Simulation summary

crystal	system	theory	remark	Fermi level above the 4H-SiC VBM at which charge states -1 and -2 have equal formation energy [eV]
C interstitial near the SiO$_{2}$/4H-SiC(11$\bar{2}$0) interface	4.7 Å deep in a-SiO$_{2}$ from interface 1, coordination 2 O + 1 Si (q = +2), 1 O + 2 Si (q = -2)	r2SCAN	one site in one model; one charge is only metastable; not converged with the cell's size; the same calculation in HSE06 missed its lab check	3.11